Calculated properties

## B2NaO6RaSc in R-3, No. 148
r²SCAN shifted to the HSE06 gap results
absorption threshold for vertical transitions at α = 1 μm⁻¹: 6.22 eV
theoretical E_onset − Eg: 0.87 eV
absorption threshold for vertical transitions at α = 10 μm⁻¹: 6.56 eV
direct absorption coefficient at 589 nm: 0.00 per μm
ideal solar cell efficiency for a 0.5 μm thick absorber with direct absorption only: 0.0 %